DFT results

rev-vdW-DF2 gives CH3CH(CH)NC(CH3)NCH(CH3)CH3 on Al/Co-terminated CoAl(110) (remark: the program warned about an electronic state) a shortest C–Co bond length between adsorbate and surface of 1.91 Å, a shortest C–Al bond length between adsorbate and surface of 2.08 Å, a shortest N–Al bond length between adsorbate and surface of 1.97 Å, a shortest N–Co bond length between adsorbate and surface of 2.01 Å, a largest C-C bond length inside the adsorbate of 1.55 Å and a max. C-N bond length (adsorbate) of 1.51 Å.
rev-vdW-DF2 gives the CH3N(C)CHCN(CH2)CH3 adsorbate on Co(0001) a shortest C–Co bond length between adsorbate and surface of 1.85 Å, a shortest N–Co bond length between adsorbate and surface of 2.02 Å, a max. C-N bond length (adsorbate) of 1.47 Å and a d(C–C) in the adsorbate of 1.38 Å.
rev-vdW-DF2 predicts that CH3C(CH3)NCCHN on Co/Si-terminated CoSi(100) has a shortest C–Co bond length between adsorbate and surface of 1.99 Å, a shortest N–Si bond length between adsorbate and surface of 1.78 Å, a shortest N–Co bond length between adsorbate and surface of 2.03 Å, a shortest C–Si bond length between adsorbate and surface of 2.30 Å, a largest C-C bond length inside the adsorbate of 1.51 Å and a max. C-N bond length (adsorbate) of 1.47 Å.